{"compound": "short-circuited TiN(111)/Al0.67Sc0.33N(0001)/TiN(111) capacitor with a wurtzite film and Ti-terminated electrodes", "system": "8 cation planes thick, ordered alloy with zigzag chains of the rarer cation, rock-salt TiN strained to fit the film, abrupt single-domain model, with Pt in place of the metal of the electrode's first plane at its top interface, polarized away from the top interface", "method": "PBEsol on r2SCAN+rVV10 geometries", "remark": "the same calculation in HSE06 missed its lab check; the electrode is strained by up to 5.6%; an electrode reconstructed", "Φn (P pointing away from the interface) [eV]": 1.41, "φBn at the interface where P points from the film into the electrode [eV]": 1.40, "hole Schottky barrier height with polarization pointing away from the interface [eV]": 1.42, "hole barrier height for polarization directed toward the interface [eV]": 1.43}
{"compound": "a shorted capacitor of polar (Pca21) Hf0.5Zr0.5O2 (001) between TiN(110) electrodes", "system": "8 cation planes thick, ordered alloy, rock-salt TiN strained to fit the film, abrupt single-domain model, polarization counted from cubic fluorite", "method": "r2SCAN+rVV10", "remark": "the same calculation in HSE06 missed its lab check", "φBn at the interface where P points from the film into the electrode [eV]": 0.58}
{"compound": "(0001)-oriented wurtzite Al0.67Sc0.33N between shorted (110)-oriented molybdenum electrodes", "system": "8 cation planes thick, ordered alloy with zigzag chains of the rarer cation, bcc Mo strained to fit the film, single domain, with Mg in place of all the outermost cations at its top interface, polarized away from the top interface", "method": "LDA on r2SCAN+rVV10 geometries", "remark": "the same calculation in HSE06 missed its lab check", "Φn (P pointing away from the interface) [eV]": 1.29, "φBn at the interface where P points from the film into the electrode [eV]": 1.00, "hole Schottky barrier height with polarization pointing away from the interface [eV]": 1.36, "hole barrier height for polarization directed toward the interface [eV]": 1.66}